At the rVV10 level, a neutral nitrogen interstitial in SbSiV [P4/nmm] (24-atom cell) shows an average DOS within approximately ±0.4 eV of the Fermi level of 0.427 states/eV per atom.
At the PBEsol level, wolframite nickel tungstate (remark: not the ground state) shows a calculated electronic band gap of 0.37 eV. In the lab, it shows a band gap of 2.97 eV (wolframite).
At the r2SCAN+D3(BJ)-ATM level, the (100) surface of HfGeO4 [P4/nbm] (5.1 Å film) shows a surface energy σ of 1.09 J/m².
According to PBEsol, the vanadium monosulfide (11-20) surface [P-6m2] (7.8 Å film) has an E_vac − EF of 3.97 eV.
At the BEEF-vdW level, a (100) film of ScAgGa (about 9 Å thick ({11-20} on the underlying hexagonal axes)) shows an E_vac − EF of 4.45 eV.
According to HSE06, In₂Se₃Zr [P2₁/m] has a calculated E_gap (HOMO-LUMO) of 0.196 eV.
At the HSE06 level, Pd5Ag [C2/m] shows a calculated electronic band gap of 0.00 eV.
According to LDA, the CoMnRuV (110) surface [F-43m] (6.2 Å film) (remark: doubtful: it includes the strain energy of another functional's geometry) has a surface energy σ of 2.97 J/m².
At the r²SCAN level, the Ag₃Ti₂ (100) surface [P4/nmm] (5.0 Å film) (remark: doubtful) shows a calculated electronic band gap of 0.00 eV.
At the HSE06 level, Sc substituting for Mg in AlB2-type MgB2 [P6/mmm] (1 in 24) shows an energy of substitution of -2.33 eV.
At the HSE06 level, the BaGa₃Pt (100) surface [I4mm] (6.7 Å film) shows an average DOS within approximately ±0.2 eV of the Fermi level of 0.556 states/eV per atom.
According to HSE06, AlNbO₆Pb₂ [Fm-3m] has a calculated largest Eg near the Fermi energy of 3.663 eV and a calculated E_gap (HOMO-LUMO) of 3.663 eV.
At the r2SCAN+SOC level, a lithium-on-silicon substitution in silica [I-42d] (25% Li) shows a total spin magnetic moment of the cell of 3 μB, a largest single-site spin moment (m_max) of 0.624 μB and a maximum absolute local orbital moment of 0.003 μB.
At the r²SCAN level, In substituting for Si (next to 1 Ge, 4 Si and 5 W) in W3GeSi5 [Fmm2] (1 in 15) shows a unit cell dimension a of 4.597 Å, a unit cell dimension b of 13.79 Å, a lattice constant c of 7.962 Å, a ⟨dNN⟩ (dopant site, 10-fold coordination) of 2.718 Å and a lattice volume change on a per-atom basis of 2.490 %.
At the PBEsol level, the KTe₂Y (10-10) surface [R-3m] (10.2 Å film) shows an E_vac − EF of 3.39 eV.
According to HSE06, a neutral In-on-Hf antisite in HfPt4In [P21/m] (24-atom cell, from the pure elements) (remark: doubtful: it includes the strain energy of another functional's geometry) has an E_f of 2.67 eV.